Simulation summary

Measurements on SiO2 (phase not stated) find an electron affinity of 0.9 eV.
Task: estimate the HSE06@PBE result for the (001) facet of rutile-type SiO2 (slab thickness = 8.1 Å).
Answer: EA 3.65 eV

Q: What does DFT-PBE give for a sheet of MoS2?
A: The EA is 4.30 eV.